DFT results

Q: What does rigid-ion Morse (force field) give for SnMg4SiO8 (F-43m, No. 216)?
A: The VRH shear modulus G is 57.56 GPa, the VRH-averaged elastic modulus E is 153.0 GPa, the highest Γ-point phonon frequency of the simulation cell is 894.0 cm⁻¹ and the alloy formation enthalpy from the Fd-3m parent compounds Mg2SiO4 and Mg2SnO4 is 29.05 meV atom⁻¹.

Q: What does r2SCAN+D3(BJ) give for In7Sb7S7P2Te12 (P1) (middle pair) (remark: doubtful: the cells may differ in a second way, such as a distortion that only some of them made, so their differences needn't come from the stated change)?
A: The defect pairing energy (negative when pairing is favourable) is 0.399 eV.